Simulation summary

Formula	System	Method	Remark	¹⁷O QCC (C_Q) [MHz]
amorphous form of InGaZnO4	O atom (bonded to 1 Ga and 2 Zn; 2.39 Å from the defect) at an O vacancy (charge 0; the missing O was bonded to 2 Ga and 2 Zn; nearest metals Ga at 1.4 Å, Zn at 1.6 Å, Zn at 2.3 Å, Ga at 2.4 Å and Zn at 3.5 Å)	LAK on r²SCAN geometries	such values missed their lab check; a learned potential made the glass; the sign means little, as η is near 1	3.85